DFT results

r2SCAN+SOC run on Hf3ZrMoWN6 [R3] finished: density of states within about 0.4 eV of the Fermi level = 0.389 states/eV per atom
DFT (PBE) run on chalcopyrite copper gallium sulfide [I-42d], (110) surface plane, 9.5 Å film finished: ionization energy = 5.38 eV
DFT (PBE) run on LaYAl2O6 [R32], neutral Y on the La site, 40-atom cell finished: mean outward shift of the defect site's first shell of neighbours = -0.105 Å, largest shift of a host atom = 0.105 Å
DFT (PBEsol) run on ScZnInO4 [R3m], neutral Sc vacancy, 28-atom cell finished: mean outward shift of the defect site's first shell of neighbours = 0.166 Å, largest shift of a host atom = 0.396 Å
HSE06 hybrid DFT run on Hf2Ge3SiN8 [Pm] finished: computed band gap = 3.08 eV
DFT (PBEsol) run on In5PAs4 [Cm], neutral H at an interstitial site, 30-atom cell finished: computed gap between filled and empty levels = 0.000 eV
DFT (PBE) run on Y2ScAl3N6 [Pmmm] finished: mean electron mass = 0.13 m_e
optB88-vdW run on indium antimonide, (110) surface plane, 9.2 Å film finished: ionization energy = 4.58 eV; vs expt.: ionisation energy = 4.77 eV (single crystal, (110) face, 300 K, p-type, 5e14 cm-3, photoelectric emission)
DFT (PBE) run on Li2Au5 [C2/m] finished: density of states within about 0.2 eV of the Fermi level = 0.278 states/eV per atom
DFT (PBEsol) run on L11 NiCu [R-3m] finished: lattice constant a = 2.472 Å, lattice constant c = 12.20 Å
DFT (PBEsol) run on β-beryllium oxide, neutral Be vacancy, 32-atom cell, Be-rich finished: defect formation energy = 8.95 eV
DFT (PBE) run on rock-salt SrTe [Fm-3m], neutral Sr vacancy, 32-atom cell, Te-rich (remark: doubtful) finished: defect formation energy = 2.14 eV
DFT (PBE) run on ScGaS3 [R3c] finished: computed band gap = 1.37 eV
r2SCAN+D3(BJ) run on MoSeTe [Pmn21], As dopant on a Te site (site 1 of 2), 25% As finished: lattice constant a = 3.367 Å, lattice constant b = 6.166 Å, lattice constant c = 12.78 Å, mean distance from the doped site to its 3 nearest neighbours = 2.525 Å, change in volume per atom = -5.229 %
DFT (PBEsol) run on SnSiC2 [P3m1], Sb dopant on a Si site (site 1 of 2), 1 in 8 finished: lattice constant a = 3.358 Å, lattice constant c = 10.96 Å, mean distance from the doped site to its 4 nearest neighbours = 2.168 Å, change in volume per atom = 2.404 %
MACE-MPA-0 (machine-learned potential) run on monoclinic Li2ZrO3 [C2/c], (010) surface, 13.6 Å film finished: surface energy = 2.08 J/m2